First-principles data

According to RPBE ΔSCF on r²SCAN+rVV10 geometries, an O atom (bonded to 3 W of the surface; one of 3 alike) of reacted O3 (split into 3 × O (on W)) on pristine tungsten (110) substrate (surface concentration Γ = 0.88 nm⁻²) (remark: not checked against measurements; other products may be lower) has an O 1s binding energy plus the adsorbate-free surface's work function, minus the same level's binding energy for O bonded to O in gas-phase O3 of -6.31 eV.

According to HSE06 hybrid DFT, a Si atom (bonded to 1 O at 1.64 Å and 3 Si at 2.38 to 2.47 Å; 1.3 Å from the defect's centre; 0.2 Å into the Si from the Si/SiO2 interface at the channel's lower face) at an O vacancy (charge 0; 0.9 Å into the amorphous SiO2 from the Si/SiO2 interface at the channel's lower face) in a stack of HfO2/SiO2 on Si(001) (remark: one small model of the interface) has a Si IAO charge (ground state) of 0.48 e.

At the LAK + Boltzmann transport with a constant mean free path level, intermetallic Pt3Tl2 [P6_3/mmc] (crystal structure from r2SCAN) (remark: the same calculation in r2SCAN missed its lab check; the mean Hall coefficient's sign depends on the scattering that is assumed) shows a low-field ordinary Hall constant at 295 K for a field applied along the a direction (positive if hole-like) of -11.8 ×10⁻¹⁰ m³/C, a low-field ordinary RH (295 K, H ∥ c) of 49.2 ×10⁻¹⁰ m³/C and an orientation-averaged normal Hall coefficient at 295 K (low field, negative for n-type conduction) of 8.53 ×10⁻¹⁰ m³/C.

At the transition-state theory on rev-vdW-DF2//r²SCAN+rVV10 level, the reaction O-H* + Ru(EtCp)(dmpd) → O-Ru(dmpd)* + EtCpH (Ru(EtCp)(dmpd) = (2,4-dimethylpentadienyl)(ethylcyclopentadienyl)ruthenium) on OH-terminated amorphous Ta2O5 (4.7 OH nm⁻²) (surface cell area 1.27 nm², p = 10 Pa) (remark: this method missed its lab check on sticking probabilities; one patch of a glass that a learned potential made; the saddle may be that of another motion; the slab has a lower form; with estimated vibrations) shows a log10 of the rate constant from the adsorbed state in s⁻¹ at 250 °C of 1.4.